r²SCAN run on YFe3 (R-3m, No. 166) finished: crystallographic density Dx = 6.75 g/cm3, energy above the convex hull of competing phases = 29 meV per atom, cohesive energy Ec = 4.52 eV atom⁻¹, density of states at the Fermi level = 0.59 per eV per atom
r²SCAN+U run on Ba3Fe2TiO8 (Ama2, No. 40) finished: crystallographic density Dx = 5.78 g/cm3, energy above the convex hull of competing phases = 29 meV per atom
r²SCAN run on CdZn2Te3 (Cc) finished: crystallographic density Dx = 5.66 g/cm3, energy above the convex hull of competing phases = 6 meV per atom, cohesive energy Ec = 2.36 eV atom⁻¹
r²SCAN run on La5Ni6 (Cmmm, No. 65) finished: crystallographic density Dx = 7.26 g/cm3, energy above the convex hull of competing phases = 9 meV per atom, cohesive energy Ec = 4.58 eV atom⁻¹, density of states at the Fermi level = 0.88 per eV per atom
r²SCAN run on Zr2Pd3Cu (P4mm, No. 99) finished: crystallographic density Dx = 9.34 g/cm3, energy above the convex hull of competing phases = -9 meV per atom, cohesive energy Ec = 5.26 eV atom⁻¹, density of states at the Fermi level = 0.30 per eV per atom
r²SCAN run on ordered ZnSe0.8S0.2 (R3m, No. 160) finished: crystallographic density Dx = 5.07 g/cm3, energy above the convex hull of competing phases = 8 meV per atom, cohesive energy Ec = 2.91 eV atom⁻¹
r²SCAN run on Sr3Hf2O7 (Cmcm) finished: crystallographic density Dx = 6.95 g/cm3, energy above the convex hull of competing phases = 9 meV per atom, cohesive energy Ec = 6.70 eV atom⁻¹
r²SCAN run on Rb2Te2 (P-62m) finished: crystallographic density Dx = 3.66 g/cm3, energy above the convex hull of competing phases = -18 meV per atom, cohesive energy Ec = 2.53 eV atom⁻¹
r²SCAN run on Pd4Au3Al (I4/mmm, No. 139) finished: crystallographic density Dx = 13.81 g/cm3, energy above the convex hull of competing phases = 8 meV per atom, cohesive energy Ec = 4.15 eV atom⁻¹, density of states at the Fermi level = 0.18 per eV per atom
r²SCAN+rVV10 run on AgZn2AlSe4 (I-42m, No. 121) finished: crystallographic density Dx = 5.17 g/cm3, energy above the convex hull of competing phases = 10 meV per atom, cohesive energy Ec = 3.39 eV atom⁻¹
r²SCAN run on Y3SiSe2 (Immm, No. 71) finished: crystallographic density Dx = 5.12 g/cm3, energy above the convex hull of competing phases = -8 meV per atom, cohesive energy Ec = 5.43 eV atom⁻¹, density of states at the Fermi level = 0.28 per eV per atom
r²SCAN+rVV10 run on SbAs3Te6 (P21/m) finished: crystallographic density Dx = 5.90 g/cm3, energy above the convex hull of competing phases = 31 meV per atom, cohesive energy Ec = 2.71 eV atom⁻¹
r²SCAN+rVV10 run on MgZnTeSe (R3m) finished: crystallographic density Dx = 4.48 g/cm3, energy above the convex hull of competing phases = 146 meV per atom, cohesive energy Ec = 3.03 eV atom⁻¹
r²SCAN run on CaAl12O19 (P63mc, No. 186) finished: crystallographic density Dx = 3.79 g/cm3, energy above the convex hull of competing phases = 2 meV per atom, cohesive energy Ec = 6.41 eV atom⁻¹; vs measured: CaAl12O19 (hibonite, magnetoplumbite type, P63/mmc): density = 3.79 g/cm³ (theoretical density)
r²SCAN run on ZnZr6N4 (Cmcm) finished: crystallographic density Dx = 7.07 g/cm3, energy above the convex hull of competing phases = 18 meV per atom, cohesive energy Ec = 6.49 eV atom⁻¹, density of states at the Fermi level = 0.34 per eV per atom
r²SCAN run on La2IrCu3 (R-3m, No. 166) finished: crystallographic density Dx = 10.04 g/cm3, energy above the convex hull of competing phases = 106 meV per atom, cohesive energy Ec = 4.72 eV atom⁻¹, density of states at the Fermi level = 0.66 per eV per atom
r²SCAN run on ZnAl10O16 (R3m) finished: crystallographic density Dx = 3.93 g/cm3, energy above the convex hull of competing phases = 29 meV per atom, cohesive energy Ec = 6.24 eV atom⁻¹
r²SCAN run on Ca2LaCu6 (P6/mmm) finished: crystallographic density Dx = 5.56 g/cm3, energy above the convex hull of competing phases = 30 meV per atom, cohesive energy Ec = 3.61 eV atom⁻¹, density of states at the Fermi level = 0.59 per eV per atom
r²SCAN run on HfFeAl (Amm2, No. 38) finished: crystallographic density Dx = 9.24 g/cm3, energy above the convex hull of competing phases = 9 meV per atom, cohesive energy Ec = 5.26 eV atom⁻¹, density of states at the Fermi level = 0.56 per eV per atom
LDA run on Hf2AlC MAX phase (P63/mmc, No. 194) finished: crystallographic density Dx = 10.34 g/cm3, energy above the convex hull of competing phases = 10 meV per atom, density of states at the Fermi level = 0.27 per eV per atom; vs measured: density = 9.94 g/cm³ (theoretical density from lattice parameters)
r²SCAN run on Ca3TmRh8 (R3m, No. 160) finished: crystallographic density Dx = 8.82 g/cm3, energy above the convex hull of competing phases = -2 meV per atom, density of states at the Fermi level = 0.92 per eV per atom
r²SCAN+U run on stibivanite-2O (VSb2O5) finished: crystallographic density Dx = 5.16 g/cm3, energy above the convex hull of competing phases = 15 meV per atom; vs measured: density = 5.26 g/cm³ (stibivanite-2O, calculated from X-ray cell)
HSE06 run on TiMoN2 (P63/mmc) finished: crystallographic density Dx = 7.48 g/cm3, energy above the convex hull of competing phases = 237 meV per atom
r²SCAN run on CoCrO4 (Cmcm, No. 63) finished: crystallographic density Dx = 4.17 g/cm3, energy above the convex hull of competing phases = 18 meV per atom, cohesive energy Ec = 4.91 eV atom⁻¹; vs measured: CoCrO4 (phase not stated): density = 4 g/cm³ (298 K)
r²SCAN run on Ir2AgGa (P4/mmm, No. 123) finished: crystallographic density Dx = 15.72 g/cm3, energy above the convex hull of competing phases = 270 meV per atom, cohesive energy Ec = 4.94 eV atom⁻¹, density of states at the Fermi level = 0.66 per eV per atom
r²SCAN run on KSr(CO3)F (P-6m2, No. 187) finished: crystallographic density Dx = 3.04 g/cm3, energy above the convex hull of competing phases = 8 meV per atom, cohesive energy Ec = 5.41 eV atom⁻¹
r²SCAN run on A15 Mo3Pt (Pm-3n) finished: crystallographic density Dx = 12.95 g/cm3, energy above the convex hull of competing phases = 70 meV per atom, cohesive energy Ec = 5.75 eV atom⁻¹, density of states at the Fermi level = 0.94 per eV per atom
r²SCAN run on NbWB (Cmcm) finished: crystallographic density Dx = 12.34 g/cm3, energy above the convex hull of competing phases = 19 meV per atom, cohesive energy Ec = 7.41 eV atom⁻¹, density of states at the Fermi level = 0.30 per eV per atom
r²SCAN run on HgSnTeO6 (P-31c, No. 163) finished: crystallographic density Dx = 7.53 g/cm3, energy above the convex hull of competing phases = 9 meV per atom, cohesive energy Ec = 3.71 eV atom⁻¹
r²SCAN+rVV10 run on YAlTe3 (Ama2, No. 40) finished: crystallographic density Dx = 4.58 g/cm3, energy above the convex hull of competing phases = 38 meV per atom, cohesive energy Ec = 4.19 eV atom⁻¹
r²SCAN run on Na2CN2 (C2/m) finished: crystallographic density Dx = 2.24 g/cm3, energy above the convex hull of competing phases = -161 meV per atom, cohesive energy Ec = 4.45 eV atom⁻¹
r²SCAN run on HfTeO5 (P21/c, No. 14) finished: crystallographic density Dx = 7.60 g/cm3, energy above the convex hull of competing phases = 36 meV per atom, cohesive energy Ec = 5.41 eV atom⁻¹